Computed values

Crystal & Case & Functional & Remark & Single-point removal energy of neutral SiF3 with no geometry optimization [eV] \\
\hline
(2×1)-reconstructed Si(100) surface with one H per dimer atom, to which 3.4 HF per nm² are then added & recoil ejection of SiF3 from the surface, whole SiF3 group kicked along the outward surface normal, 1 Si–Si bond to the surface, group's Si atom 1.08 Å below the topmost atom, 1.18 nm² cell, 0 K & r2SCAN+rVV10 on r2SCAN geometries & the same calculation in r2SCAN missed its lab check on differences between elements' cohesive energies & 3.37 \\